Calculated properties

A Hf atom (bonded to 5 O at 1.94 to 2.12 Å; 0.5 Å into the amorphous SiO2 from the SiO2/HfO2 interface nearest the channel's lower face) in a stack of HfO₂/SiO₂ (IL)/Si(110) was studied in HSE06 (remark: one small model of the interface), where its IAO partial charge on Hf in the ground state equals 1.66 e.

Within HSE06, a Hf atom (bonded to 1 H at 1.96 Å and 6 O at 2.00 to 2.42 Å; bonded to the added H; 0.4 Å into the amorphous HfO2 from the interface) at interstitial H (charge -1; 0.9 Å into the amorphous SiO2 from the interface) in a stack of HfO₂ on SiO₂ (both amorphous) (remark: one small model of the interface) is found to have an IAO partial charge on Hf in the ground state of 1.47 e.

Within HSE06, a Hf atom (bonded to 8 O at 2.03 to 2.76 Å; 2.3 Å into the amorphous HfO2 from the interface) in a stack of amorphous HfO2 on amorphous Al2O3 (remark: one small model of the interface) is found to have an IAO partial charge on Hf in the ground state of 1.60 e.